Simulation summary

At the DFT-PBE level, a N_C center (site 1 of 3) in trigonal SnC (P3m1, No. 156) (1 of 12 replaced) shows an energy of substitution of 0.0 eV.

According to r2SCAN+rVV10, a C_N center (site 2 of 2) in hexagonal BN (P-6m2, No. 187) (1 of 18 replaced) has an energy of substitution of 4.5 eV.

At the DFT-r2SCAN level, a Nb_Hf center in trigonal HfMoC2 (P-3m1, No. 164) (1 of 9 replaced) shows an energy of substitution of 0.7 eV.

According to DFT-PBEsol, a Ge_As center in cubic ordered InAs0.75P0.25 (P-43m, No. 215) (1 of 12 replaced) (remark: doubtful: it includes the strain energy of another functional's geometry) has an energy of substitution of 1.1 eV.

At the PET-OMAD-S (machine-learned potential) level, W substituting for Hf in HfTi3Si4 (Pm) (1 in 4) shows an energy of substitution of 1.5 eV.

At the DFT-PBE level, an In_As center in cubic Sr2CuAsO6 (Fm-3m, No. 225) (1 of 4 replaced) (remark: doubtful: it includes the strain energy of another functional's geometry) shows an energy of substitution of 1.4 eV.

At the SCAN level, a Nb_Hf center (4-fold site) in tetragonal Hf3Ge2 (P4/mbm, No. 127) (1 of 18 replaced) (remark: doubtful: it includes the strain energy of another functional's geometry) shows an energy of substitution of 0.0 eV.

According to DFT-r2SCAN, Zr substituting for Ti in TiSb2 (I4/mcm) (1 in 8) has an energy of substitution of -0.4 eV.

According to MACE-MPA-0 (machine-learned potential), Sc substituting for Sr in Sr2ZnN2 (I4/mmm) (1 in 10) has an energy of substitution of -1.1 eV.

At the DFT-PBE level, a Mn_Ru center (next to 3 Ge, 6 Ru and 4 Si) in monoclinic ordered RuGe0.5Si0.5 (P21, No. 4) (1 of 16 replaced) shows an energy of substitution of 0.5 eV.

At the DFT-PBE level, a Mn_Zn center (site 2 of 2) in hexagonal MgZn2O3 (P63mc, No. 186) (1 of 12 replaced) (remark: doubtful) shows an energy of substitution of 0.2 eV.

At the SevenNet-0 (machine-learned potential) level, a P_O center (4-fold site) in orthorhombic Na2SiO3 (Cmc21, No. 36) (1 of 18 replaced) shows an energy of substitution of 6.3 eV.